Simulation summary

Calculations on Ag3PS4 in P-43m, cubic (+1% (111) biaxial strain) with HSE06 yield a lattice constant a of 5.637 Å, a density of 4.477 g/cm³, a mean distance to the nearest neighbour of 2.252 Å, a shortest distance from Ag to its first shell of neighbours of 2.572 Å, a longest distance from Ag to its first shell of neighbours of 2.609 Å and a strain normal to the (111) plane of -1.097 %.
Calculations on ScPt2Zn in Fmmm with r2SCAN yield a lattice constant a of 5.799 Å, a lattice constant b of 5.801 Å, a lattice constant c of 7.433 Å, a density of 13.30 g/cm³, a mean distance to the nearest neighbour of 2.767 Å and a mean distance from Zn to its 12 nearest neighbours of 2.812 Å.
With HSE06, we obtain for CdAg2SiS4 in I-42m, tetragonal a lattice constant a of 5.559 Å, a lattice constant c of 11.65 Å, a density of 4.468 g/cm³, a mean distance to the nearest neighbour of 2.298 Å and a mean distance from Ag to its 4 nearest neighbours of 2.563 Å.
Calculations on delafossite InCuO2 (+0.5% axial strain in the [0001] direction) with r2SCAN yield a lattice constant a of 3.306 Å, a lattice constant c of 17.47 Å, a density of 6.338 g/cm³, a mean distance to the nearest neighbour of 1.928 Å, a shortest distance from In to its first shell of neighbours of 2.188 Å and a longest distance from In to its first shell of neighbours of 2.188 Å. In experiments on unstrained InCuO2 (delafossite, R-3m), a = 3.292, c = 17.388 Å.
Calculations on NbW2 in Cmcm, orthorhombic (+1.2% (100) biaxial strain) with r2SCAN yield a lattice constant a of 3.174 Å, a lattice constant b of 13.81 Å, a lattice constant c of 4.589 Å, a density of 15.21 g/cm³, a mean distance to the nearest neighbour of 2.749 Å and a shortest distance from Nb to its first shell of neighbours of 2.790 Å.
With r2SCAN, we obtain for Ca3N2 in C2/m, monoclinic a lattice constant a of 14.87 Å, a lattice constant b of 3.777 Å, a lattice constant c of 9.300 Å, a density of 2.876 g/cm³, a mean distance to the nearest neighbour of 2.380 Å and a β of the conventional cell of 100.5 °. In the lab, Ca3N2 (β, pseudohexagonal) shows a density of 2.67 g/cm³ (theoretical density).
With r2SCAN+rVV10, we obtain for Hf3S5Te in P31m a lattice constant a of 6.380 Å, a lattice constant c of 6.237 Å, a density of 6.218 g/cm³ and a mean distance to the nearest neighbour of 2.572 Å.
Calculations on Mg2SrP2O8 in P-3, trigonal with r2SCAN yield a lattice constant a of 5.231 Å, a lattice constant c of 7.830 Å, a density of 2.919 g/cm³ and a mean distance to the nearest neighbour of 1.664 Å.
With r2SCAN, we obtain for Ti2VSiC4 in P3m1, trigonal (-1.5% axial strain in the [11-20] direction) a lattice constant a of 3.211 Å, a lattice constant c of 10.73 Å, a density of 3.900 g/cm³, a mean distance to the nearest neighbour of 1.942 Å, a shortest distance from Si to its first shell of neighbours of 1.878 Å and a longest distance from Si to its first shell of neighbours of 1.948 Å.
Calculations on RhRuSrP2 in I-4m2, tetragonal with r2SCAN yield a lattice constant a of 3.963 Å, a lattice constant c of 11.82 Å, a density of 6.323 g/cm³ and a mean distance to the nearest neighbour of 2.520 Å.
Calculations on AuRb2H5 in I4mm, tetragonal (+3.6% (001) biaxial strain) with HSE06 yield a lattice constant a of 6.214 Å, a lattice constant c of 8.750 Å, a density of 3.666 g/cm³, a mean distance to the nearest neighbour of 2.041 Å, a shortest distance from Rb to its first shell of neighbours of 3.109 Å and a longest distance from Rb to its first shell of neighbours of 3.196 Å.
Calculations on BaGeAs2O8 in C2/m, monoclinic (+0.5% (001) biaxial strain) with HSE06 yield a lattice constant a of 8.224 Å, a lattice constant b of 5.343 Å, a lattice constant c of 7.819 Å, a density of 4.728 g/cm³ and a strain normal to the (001) plane of -0.251 %.